Calculated properties

Mn₃ZnB₄(0 1 3) surface in Pmmm, no. 47; PBEsol; work function φ: 5.00 eV
GaSbO₄ in P-42₁m, no. 113; r2SCAN+rVV10; modulus of elasticity in shear: 111 GPa; Young's modulus E: 286 GPa
NiPt2B in Pnma; r2SCAN; bulk elastic modulus: 236 GPa
CaCuP(10-12) surface in P6₃/mmc, no. 194; r2SCAN+rVV10; surface formation energy: 1.17 J m⁻²
HfCoAs(1 0 1) surface in Pnma, no. 62, spin polarization neglected; r2SCAN; surface formation energy: 1.83 J m⁻²
ZrPdP₂ in P4/nmm, no. 129; r2SCAN; formation energy: -0.89 eV atom⁻¹
RbKSn₂O₃ in P2₁3, no. 198; r2SCAN+rVV10; net magnetic moment μ: 0.00 μB/atom
CaBeAlPN4 in P31, (0001) surface; r2SCAN; surface formation energy: 1.86 J m⁻²
Sr₃PbS₄ in R-3m, no. 166, S-site P (P_S); the study of a defect (r2SCAN, against HSE06's band edges, with one trapped carrier's self-interaction removed); defect formation energy for a midgap Fermi level, minimized over the allowed atomic chemical potentials: 0.90 eV
Sr3MgCdSb2Te2 in P2/m, (10-1) surface; r2SCAN+rVV10; surface formation energy: 0.63 J m⁻²
Co₆O₇(OH)₅ in P2₁/m, no. 11; r2SCAN; calculated E_gap: 0.56 eV
Li₄Sr₂SbTe₂Br in P3m1, no. 156, neutral vacant Br site (Va_Br), at the Br-rich extreme; r2SCAN+rVV10; energy of formation: 4.12 eV
AgBOS in P2₁, no. 4; r2SCAN+rVV10; theoretical density: 4.42 g/cm^3; decomposition energy (negative if stable): 105 meV per atom; crystal binding energy relative to isolated atoms: 4.95 eV atom⁻¹
Cs₃NaSe in Pm-3m, no. 221; r2SCAN+rVV10; formation energy: -0.69 eV atom⁻¹
TaMoS₃ in P6₃22, no. 182; r2SCAN; formation energy: -1.03 eV atom⁻¹
Y₃Pd₅(1 1 3) surface in Cmcm, no. 63; r2SCAN; surface formation energy: 1.32 J m⁻²